First-principles data

In experiments on CuI (cubic (Td)), the electron mass is 0.3 m_e (single crystal). In experiments on CuI (γ, F-43m), the hole mass is 1.4 m_e. Calculations on orthorhombic cuprous iodide (CuI) in No. 63 with r2SCAN+rVV10 yield an electron density-of-states effective mass of 0.30 m0, a smallest principal value of the conduction-band effective mass tensor of 0.19 m0, a heaviest principal electron mass of 0.63 m0, an energy separation to the next conduction band at the CBM of 0.41 eV, a density of states effective mass of holes m_dh of 0.87 m0 and a m_h* along the lightest direction of 0.24 m0.

With r2SCAN+rVV10, we obtain for orthorhombic ClORh in No. 59 an electron density-of-states effective mass of 2.30 m0, a smallest principal value of the conduction-band effective mass tensor of 0.34 m0, a heaviest principal electron mass of 5.31 m0, an energy separation to the next conduction band at the CBM of 0.32 eV, a density of states effective mass of holes m_dh of 0.82 m0 and a m_h* along the lightest direction of 0.15 m0.

Calculations on hexagonal AsGeNa in No. 186 with r2SCAN+rVV10 yield an electron density-of-states effective mass of 0.95 m0, a smallest principal value of the conduction-band effective mass tensor of 0.21 m0, a heaviest principal electron mass of 0.50 m0, an energy separation to the next conduction band at the CBM of 1.13 eV, a density of states effective mass of holes m_dh of 2.11 m0 and a m_h* along the lightest direction of 0.14 m0.

Calculations on cubic CoLiSnTi in No. 216 with r2SCAN+rVV10 yield an electron density-of-states effective mass of 8.78 m0, a smallest principal value of the conduction-band effective mass tensor of 3.81 m0, a heaviest principal electron mass of 3.81 m0, an energy separation to the next conduction band at the CBM of 0.29 eV, a density of states effective mass of holes m_dh of 6.03 m0 and a m_h* along the lightest direction of 1.43 m0.

With r2SCAN+rVV10, we obtain for ZrSe3 in P21/m an electron density-of-states effective mass of 1.51 m0, a smallest principal value of the conduction-band effective mass tensor of 0.14 m0, a heaviest principal electron mass of 7.30 m0, an energy separation to the next conduction band at the CBM of 0.35 eV, a density of states effective mass of holes m_dh of 1.60 m0 and a m_h* along the lightest direction of 0.25 m0.

Calculations on V2O5 in P4/nmm with r2SCAN+rVV10 yield an electron density-of-states effective mass of 4.67 m0, a smallest principal value of the conduction-band effective mass tensor of 1.04 m0, an energy separation to the next conduction band at the CBM of 1.11 eV, a density of states effective mass of holes m_dh of 2.21 m0, a m_h* along the lightest direction of 1.83 m0 and a largest principal effective mass of holes of 3.46 m0.

Calculations on Li2TeO3 in C2/c with r2SCAN+rVV10 yield an electron density-of-states effective mass of 3.82 m0, a smallest principal value of the conduction-band effective mass tensor of 1.39 m0, an energy separation to the next conduction band at the CBM of 0.50 eV, a density of states effective mass of holes m_dh of 5.84 m0, a m_h* along the lightest direction of 3.26 m0 and a largest principal effective mass of holes of 8.80 m0.

Calculations on tetragonal SnI2·2H2O in No. 119 with r2SCAN meta-GGA yield an electron density-of-states effective mass of 2.22 m0, a smallest principal value of the conduction-band effective mass tensor of 0.16 m0, an energy separation to the next conduction band at the CBM of 0.02 eV, a density of states effective mass of holes m_dh of 0.76 m0, a m_h* along the lightest direction of 0.09 m0 and an energy separation to the next band at the valence band maximum of 1.80 eV.

With r2SCAN meta-GGA, we obtain for PbTiO3 in R3m an electron density-of-states effective mass of 5.152 m0, a smallest principal value of the conduction-band effective mass tensor of 2.00 m0, a heaviest principal electron mass of 2.28 m0, an energy separation to the next conduction band at the CBM of 0.18 eV, a density of states effective mass of holes m_dh of 1.54 m0 and a m_h* along the lightest direction of 0.569 m0.

Calculations on Ac2GeI2 in R-3m with r2SCAN+D4 yield an electron density-of-states effective mass of 2.58 m0, a minimum CB to CB+1 separation ΔE_min around the CBM of 1.91 eV, a smallest principal value of the conduction-band effective mass tensor of 0.33 m0, an energy separation to the next conduction band at the CBM of 2.26 eV, a density of states effective mass of holes m_dh of 4.65 m0 and a closest approach in energy of the top valence band to the next lower band around the VBM of 0.00 eV.

Calculations on Cu3I2Cl in Imm2 with r2SCAN+D4 yield an electron density-of-states effective mass of 0.22 m0, a minimum CB to CB+1 separation ΔE_min around the CBM of 2.24 eV, a smallest principal value of the conduction-band effective mass tensor of 0.22 m0, a heaviest principal electron mass of 0.24 m0, an energy separation to the next conduction band at the CBM of 2.42 eV and a density of states effective mass of holes m_dh of 1.43 m0.

With r2SCAN+D4, we obtain for rhombohedral Ac2CCl2 in No. 166 an electron density-of-states effective mass of 2.10 m0, a minimum CB to CB+1 separation ΔE_min around the CBM of 2.30 eV, a smallest principal value of the conduction-band effective mass tensor of 0.48 m0, a heaviest principal electron mass of 4.42 m0, an energy separation to the next conduction band at the CBM of 2.78 eV and a density of states effective mass of holes m_dh of 6.52 m0.

Experiment gives SnSe (Pnma) a hole mass of 0.15 m_e (orthorhombic, distorted NaCl). With r2SCAN+rVV10, we obtain for alpha-SnSe in Pnma an electron density-of-states effective mass of 0.43 m0, a smallest principal value of the conduction-band effective mass tensor of 0.17 m0, a heaviest principal electron mass of 0.50 m0, an energy separation to the next conduction band at the CBM of 0.83 eV, a density of states effective mass of holes m_dh of 1.05 m0 and a m_h* along the lightest direction of 0.24 m0.

Calculations on rhombohedral CaLa2O6Sn in No. 148 with r2SCAN meta-GGA yield an electron density-of-states effective mass of 0.80 m0, a smallest principal value of the conduction-band effective mass tensor of 0.66 m0, a heaviest principal electron mass of 1.04 m0, an energy separation to the next conduction band at the CBM of 0.12 eV, a density of states effective mass of holes m_dh of 3.15 m0 and a m_h* along the lightest direction of 1.29 m0.

With r2SCAN+rVV10, we obtain for antifluorite potassium hexachloropalladate an electron density-of-states effective mass of 1.27 m0, a smallest principal value of the conduction-band effective mass tensor of 0.64 m0, a heaviest principal electron mass of 0.64 m0, an energy separation to the next conduction band at the CBM of 1.08 eV, a density of states effective mass of holes m_dh of 6.96 m0 and a m_h* along the lightest direction of 1.73 m0.

Calculations on trigonal Se3Sn2Sr in No. 164 with r2SCAN+rVV10 yield an electron density-of-states effective mass of 0.22 m0, a smallest principal value of the conduction-band effective mass tensor of 0.19 m0, a heaviest principal electron mass of 0.42 m0, an energy separation to the next conduction band at the CBM of 1.13 eV, a density of states effective mass of holes m_dh of 0.22 m0 and a m_h* along the lightest direction of 0.22 m0.

Calculations on tetragonal Ag2Cd5In4Se12 in No. 82 with r2SCAN+rVV10 yield an electron density-of-states effective mass of 0.10 m0, a smallest principal value of the conduction-band effective mass tensor of 0.11 m0, a heaviest principal electron mass of 0.12 m0, an energy separation to the next conduction band at the CBM of 1.54 eV, a density of states effective mass of holes m_dh of 2.11 m0 and a m_h* along the lightest direction of 0.73 m0.

Calculations on monoclinic ClIN2Zr2 in No. 10 with r2SCAN+rVV10 yield an electron density-of-states effective mass of 1.97 m0, a smallest principal value of the conduction-band effective mass tensor of 0.54 m0, a heaviest principal electron mass of 14.64 m0, an energy separation to the next conduction band at the CBM of 1.23 eV, a density of states effective mass of holes m_dh of 2.94 m0 and a m_h* along the lightest direction of 0.77 m0.

Calculations on orthorhombic indium(I) bromide (InBr) in No. 63 with r2SCAN+rVV10 yield an electron density-of-states effective mass of 0.39 m0, a smallest principal value of the conduction-band effective mass tensor of 0.15 m0, a heaviest principal electron mass of 0.39 m0, an energy separation to the next conduction band at the CBM of 1.48 eV, a density of states effective mass of holes m_dh of 0.57 m0 and a m_h* along the lightest direction of 0.16 m0.

Calculations on 2H-molybdenum ditelluride with r2SCAN meta-GGA yield an electron density-of-states effective mass of 1.77 m0, a smallest principal value of the conduction-band effective mass tensor of 0.51 m0, a heaviest principal electron mass of 0.55 m0, an energy separation to the next conduction band at the CBM of 0.75 eV, a density of states effective mass of holes m_dh of 1.71 m0 and a m_h* along the lightest direction of 1.08 m0.

Calculations on monoclinic Ba2N3Ta in No. 15 with r2SCAN meta-GGA yield an electron density-of-states effective mass of 1.35 m0, a smallest principal value of the conduction-band effective mass tensor of 0.70 m0, a heaviest principal electron mass of 1.18 m0, an energy separation to the next conduction band at the CBM of 0.43 eV, a density of states effective mass of holes m_dh of 4.98 m0 and a m_h* along the lightest direction of 1.94 m0.

Calculations on hexagonal BaO6RaSn2 in No. 187 with r2SCAN meta-GGA yield an electron density-of-states effective mass of 0.27 m0, a smallest principal value of the conduction-band effective mass tensor of 0.26 m0, a heaviest principal electron mass of 0.31 m0, an energy separation to the next conduction band at the CBM of 0.94 eV, a density of states effective mass of holes m_dh of 3.79 m0 and a m_h* along the lightest direction of 3.18 m0.

With r2SCAN meta-GGA, we obtain for SrTiN2 in P4/nmm an electron density-of-states effective mass of 1.09 m0, a smallest principal value of the conduction-band effective mass tensor of 0.22 m0, an energy separation to the next conduction band at the CBM of 1.71 eV, a density of states effective mass of holes m_dh of 1.74 m0, a m_h* along the lightest direction of 0.43 m0 and a largest principal effective mass of holes of 2.56 m0.

Calculations on trigonal GaGeSe in No. 164 with r2SCAN meta-GGA yield an electron density-of-states effective mass of 0.10 m0, a smallest principal value of the conduction-band effective mass tensor of 0.08 m0, a heaviest principal electron mass of 0.13 m0, an energy separation to the next conduction band at the CBM of 1.26 eV, a density of states effective mass of holes m_dh of 1.55 m0 and a m_h* along the lightest direction of 0.34 m0.

Calculations on tetragonal calcium tungsten oxide (CaWO4) in No. 88 with r2SCAN meta-GGA yield an electron density-of-states effective mass of 3.74 m0, a smallest principal value of the conduction-band effective mass tensor of 3.10 m0, a heaviest principal electron mass of 6.27 m0, an energy separation to the next conduction band at the CBM of 0.46 eV, a density of states effective mass of holes m_dh of 6.40 m0 and a m_h* along the lightest direction of 2.26 m0.

With r2SCAN meta-GGA, we obtain for hexagonal N2SeZr2 in No. 194 an electron density-of-states effective mass of 0.72 m0, a smallest principal value of the conduction-band effective mass tensor of 0.35 m0, a heaviest principal electron mass of 0.78 m0, an energy separation to the next conduction band at the CBM of 0.74 eV, a density of states effective mass of holes m_dh of 0.49 m0 and a m_h* along the lightest direction of 0.36 m0.

Calculations on monoclinic PdS4Zr2 in No. 8 with r2SCAN meta-GGA yield an electron density-of-states effective mass of 1.13 m0, a smallest principal value of the conduction-band effective mass tensor of 0.78 m0, a heaviest principal electron mass of 0.93 m0, an energy separation to the next conduction band at the CBM of 0.61 eV, a density of states effective mass of holes m_dh of 1.22 m0 and a m_h* along the lightest direction of 0.51 m0.

Calculations on cubic LiSbSe2 in No. 227 with r2SCAN meta-GGA yield an electron density-of-states effective mass of 1.40 m0, a smallest principal value of the conduction-band effective mass tensor of 0.29 m0, a heaviest principal electron mass of 0.29 m0, an energy separation to the next conduction band at the CBM of 0.46 eV, a density of states effective mass of holes m_dh of 6.91 m0 and a m_h* along the lightest direction of 0.87 m0.

With r2SCAN+rVV10, we obtain for orthorhombic PdPt2Rb2Te4 in No. 69 an electron density-of-states effective mass of 1.06 m0, a smallest principal value of the conduction-band effective mass tensor of 0.22 m0, a heaviest principal electron mass of 2.62 m0, an energy separation to the next conduction band at the CBM of 0.64 eV, a density of states effective mass of holes m_dh of 0.78 m0 and a m_h* along the lightest direction of 0.33 m0.

Calculations on orthorhombic beryllium silicon nitride (BeSiN2) in No. 26 with r2SCAN meta-GGA yield an electron density-of-states effective mass of 0.77 m0, a smallest principal value of the conduction-band effective mass tensor of 0.35 m0, a heaviest principal electron mass of 0.60 m0, an energy separation to the next conduction band at the CBM of 2.85 eV, a density of states effective mass of holes m_dh of 3.08 m0 and a m_h* along the lightest direction of 0.88 m0.

Calculations on monoclinic Cr2NiS2Se2 in No. 12 with r2SCAN meta-GGA yield an electron density-of-states effective mass of 5.84 m0, a smallest principal value of the conduction-band effective mass tensor of 0.67 m0, a heaviest principal electron mass of 9.57 m0, an energy separation to the next conduction band at the CBM of 0.24 eV, a density of states effective mass of holes m_dh of 0.85 m0 and a m_h* along the lightest direction of 0.46 m0.

With r2SCAN meta-GGA, we obtain for trigonal CaO6SnTe in No. 149 an electron density-of-states effective mass of 0.44 m0, a smallest principal value of the conduction-band effective mass tensor of 0.40 m0, a heaviest principal electron mass of 0.55 m0, an energy separation to the next conduction band at the CBM of 3.17 eV, a density of states effective mass of holes m_dh of 7.88 m0 and a m_h* along the lightest direction of 3.11 m0.